First-principles data

MS1 predicts that a neutral missing copper atom (next to 3 Al and 8 Cu) in trigonal Al3 Cu7 Ru2 (space group P3m1) (36-atom cell) has a density of electronic states g(E) within roughly 0.4 eV on either side of the Fermi level of 0.487 states/eV per atom.
LDA gives awaruite (Ni3Fe) a density of electronic states g(E) within roughly 0.4 eV on either side of the Fermi level of 1.032 states/eV per atom, a spin polarization near E_F of -55.62 % and a maximum local spin moment of 2.765 μ_B. Experiment gives it an ordered moment of 2.99 μB (Cu3Au type, for Fe, ordered state).